First-principles data

Formula	Space group	Functional	E_form [eV/atom]
Be2NiMnAl2O8	P21/c	r²SCAN+U	-2.65